{"formula": "w-aluminum nitride", "case": "complex formed by substitutional Ge on the Al site and interstitial N (Ge_Al–N_i), charge -1, spin 1/2, about Cs symmetry, nucleus: N with 3 Al at 1.83 to 1.91 Å and 1 Ge at 2.03 Å, 2.03 Å from the atom with the most spin", "xc": "PBEsol on HSE06 geometries", "remark": "this charge is never the stable one", "¹⁴N isotropic hyperfine coupling constant [MHz]": 38.5, "¹⁴N anisotropic hyperfine constant b (A∥ = a + 2b) [MHz]": 6.52, "quadrupolar coupling constant C_Q for nitrogen-14 [MHz]": 1.67, "net unpaired spin inside the atomic Voronoi polyhedron [electrons]": 0.136}
{"formula": "wurtzite GaN", "sg": "P63mc", "case": "Sn on Ga's site next to a vacancy of N, charge +1, spin 1/2, about C1 symmetry, nucleus: N with 3 Ga at 1.95 Å and 1 Sn at 2.10 Å, 5.05 Å from the atom with the most spin", "xc": "DD-PBE0 on HSE06 geometries", "¹⁴N isotropic hyperfine coupling constant [MHz]": 24.1, "¹⁴N anisotropic hyperfine constant b (A∥ = a + 2b) [MHz]": 2.22, "quadrupolar coupling constant C_Q for nitrogen-14 [MHz]": 0.67, "net unpaired spin inside the atomic Voronoi polyhedron [electrons]": 0.049}
{"formula": "zinc blende boron nitride", "case": "complex formed by substitutional C on the N site and substitutional S on the N site (C_N–S_N), charge +1, spin 1/2, about Cs symmetry, nucleus: N with 4 B at 1.55 to 1.58 Å, 2.56 Å from the atom with the most spin", "xc": "DFT-HSE06", "¹⁴N isotropic hyperfine coupling constant [MHz]": 7.76, "¹⁴N anisotropic hyperfine constant b (A∥ = a + 2b) [MHz]": 4.10, "quadrupolar coupling constant C_Q for nitrogen-14 [MHz]": 0.52, "electric field gradient asymmetry parameter": 0.68, "net unpaired spin inside the atomic Voronoi polyhedron [electrons]": 0.063, "site-projected net spin of s character (PAW sphere) [electrons]": 0.004}